Ta2AuSe6 [C2/m], 197Au Mössbauer parameters
functional: r2SCAN+rVV10
quadrupole splitting (Au): 1.60 mm/s
field gradient Vzz (Au): 15.0 ×10²¹ V/m²
field gradient's asymmetry (Au): 0.21

Al2PdIr [P4/mmm], 193Ir Mössbauer parameters
functional: r2SCAN meta-GGA
quadrupole splitting (Ir): 1.46 mm/s
field gradient Vzz (Ir): 9.45 ×10²¹ V/m²
field gradient's asymmetry (Ir): 0.00

PdAu2Zn [P4/mmm], 197Au Mössbauer spectrum
functional: r2SCAN meta-GGA
quadrupole splitting (Au): -1.51 mm/s
field gradient Vzz (Au): -13.6 ×10²¹ V/m²
field gradient's asymmetry (Au): 0.53

In3Ir2Nb3 [P-62m], 193Ir Mössbauer parameters
functional: r2SCAN meta-GGA
quadrupole splitting (Ir): -0.48 mm/s
field gradient Vzz (Ir): -3.10 ×10²¹ V/m²
field gradient's asymmetry (Ir): 0.00

Zn3Au2Cu [Cmmm], 197Au Mössbauer parameters
functional: r2SCAN meta-GGA
quadrupole splitting (Au): 0.82 mm/s
field gradient Vzz (Au): 7.74 ×10²¹ V/m²
field gradient's asymmetry (Au): 0.04

Sn2AuBaAs [Cmcm], 197Au Mössbauer parameters
functional: r2SCAN+rVV10
quadrupole splitting (Au): 1.69 mm/s
field gradient Vzz (Au): 15.0 ×10²¹ V/m²
field gradient's asymmetry (Au): 0.61

AuPClF3 [Pnma], 197Au Mössbauer parameters
functional: r2SCAN+rVV10
quadrupole splitting (Au): -5.71 mm/s
field gradient Vzz (Au): -53.8 ×10²¹ V/m²
field gradient's asymmetry (Au): 0.10

Zn6PtIr2 [P6/mmm], 193Ir Mössbauer parameters
functional: r2SCAN meta-GGA
quadrupole splitting (Ir): -4.37 mm/s
field gradient Vzz (Ir): -28.3 ×10²¹ V/m²
field gradient's asymmetry (Ir): 0.00

AuPd3Ca6 [P21/m], 197Au Mössbauer parameters
functional: r2SCAN meta-GGA
quadrupole splitting (Au): 1.49 mm/s
field gradient Vzz (Au): 12.2 ×10²¹ V/m²
field gradient's asymmetry (Au): 0.97

Au6Y2Ca [P6/mmm], 197Au Mössbauer parameters
functional: r2SCAN meta-GGA
quadrupole splitting (Au): 3.70 mm/s
field gradient Vzz (Au): 33.5 ×10²¹ V/m²
field gradient's asymmetry (Au): 0.50

AuMn2Br8 [C2/m], 197Au Mössbauer parameters
functional: r2SCAN+rVV10
quadrupole splitting (Au): 0.43 mm/s
field gradient Vzz (Au): 4.06 ×10²¹ V/m²
field gradient's asymmetry (Au): 0.10

InAu4Sr [F-43m], 197Au Mössbauer parameters
functional: r2SCAN meta-GGA
quadrupole splitting (Au): -2.44 mm/s
field gradient Vzz (Au): -23.0 ×10²¹ V/m²
field gradient's asymmetry (Au): 0.00

AlAu6MgBa2 [R-3m], 197Au Mössbauer parameters
functional: r2SCAN meta-GGA
quadrupole splitting (Au): -2.07 mm/s
field gradient Vzz (Au): -18.7 ×10²¹ V/m²
field gradient's asymmetry (Au): 0.49

BaSrIr2Si2 [P4mm], 193Ir Mössbauer spectrum
functional: r2SCAN+rVV10
quadrupole splitting (Ir): 1.67 mm/s
field gradient Vzz (Ir): 10.8 ×10²¹ V/m²
field gradient's asymmetry (Ir): 0.12

AlZn2IrBa [P4/mmm], 193Ir Mössbauer parameters
functional: r2SCAN meta-GGA
quadrupole splitting (Ir): 0.84 mm/s
field gradient Vzz (Ir): 5.45 ×10²¹ V/m²
field gradient's asymmetry (Ir): 0.00

Pb2InAuCa4 [R-3m], 197Au Mössbauer parameters
functional: r2SCAN meta-GGA
quadrupole splitting (Au): 0.26 mm/s
field gradient Vzz (Au): 2.42 ×10²¹ V/m²
field gradient's asymmetry (Au): 0.00